First-principles data

Within PBEsol, trigonal TiCo2ZnGe2 in P-3m1, No. 164 is found to have a K0 of 158 GPa.
tetragonal Zr4NiGa in I422, No. 97 was studied in MACE-MPA-0 (machine-learned potential), where its K0 equals 101 GPa.